Calculated properties

* Zr3GeO8 in I-42m: r2SCAN+rVV10 density 6.01 g/cm³, energy above competing phases 0 meV/atom, cohesive energy 7.07 eV/atom
* La3BiO6 (lanthanum bismuth oxide) in C2/m, No. 12: r²SCAN density 7.32 g/cm³, energy above competing phases 27 meV/atom, cohesive energy 6.20 eV/atom
* Sc4S (scandium sulfide) in R-3m, No. 166: r²SCAN density 3.08 g/cm³, energy above competing phases 63 meV/atom, cohesive energy 4.60 eV/atom, states at Fermi level 0.71 per eV per atom
* SrLaTe2 in R-3m: r2SCAN+rVV10 density 5.71 g/cm³, energy above competing phases 41 meV/atom, cohesive energy 4.70 eV/atom, states at Fermi level 0.49 per eV per atom
* Ho6BeS5 in C2/m: r²SCAN density 7.66 g/cm³, states at Fermi level 0.29 per eV per atom
* MnNi3Ga in Cmmm: r²SCAN density 8.64 g/cm³, energy above competing phases 22 meV/atom, cohesive energy 4.31 eV/atom, states at Fermi level 0.39 per eV per atom
* Na2LiAlF6 (sodium lithium aluminum fluoride) in P2_1/c, No. 14: r2SCAN+rVV10 density 3.16 g/cm³, energy above competing phases -5 meV/atom, cohesive energy 4.77 eV/atom
* SrAlO(BO3) in Cccm: r²SCAN density 3.15 g/cm³, energy above competing phases 2 meV/atom, cohesive energy 6.41 eV/atom